We ran DFT-HSE06 on Mo2GeN (P6_3/mmc) and found that its volume is 12.5 Å³ per atom.